Q: What does HISS give for substitutional Ca on the Ga site in monoclinic gallium oxide (Ga site in a shell of 6 O, mean radius 2.00 Å, charge states 0 and -1 with net moments of 1 μB and 0 μB respectively) (remark: the host also self-traps holes; such barriers missed their lab check, and real ones can be far lower)?
A: The Marcus capture barrier (hole capture at charge -1) is 0.00 eV.